When orthorhombic LuNiSi₂ (Cmcm, orthorhombic) is calculated with r²SCAN, the density ρ is 7.81 g/cm^3, the cohesive energy per atom is 5.39 eV per atom and the density of states at the Fermi level is 0.32 per eV per atom.
We ran r²SCAN on orthorhombic AgMnCrO₄ (Imma, orthorhombic) and found that its enthalpy of formation is -1.73 eV per atom.
When hexagonal Sc₃Pt₄Al (P6₃/mmc, hexagonal) is calculated with PBE, the net magnetic moment μ is 0.00 μB/atom.
When AgFeOF2 (Imma) is calculated with r²SCAN, the enthalpy of formation is -1.69 eV per atom.
When tetragonal InZrF₅ (P4mm, tetragonal) is calculated with PBE, the calculated Eg (direct) is 4.10 eV.
We ran r²SCAN on orthorhombic LaNi₂B₆ (Immm, orthorhombic) and found that its net magnetic moment μ is 0.00 μB/atom.
When chalcopyrite LiGaTe₂ (I4̄2d, tetragonal) is calculated with an optimally tuned hybrid (PBE-based, with a spin-orbit correction), the calculated optimally tuned hybrid-functional separation between the lowest direct gap and the fundamental gap is 0.15 eV.
When cubic LiNi₃O₄ (Pm3̄m, cubic) is calculated with r²SCAN, the net magnetic moment μ is 0.00 μB/atom.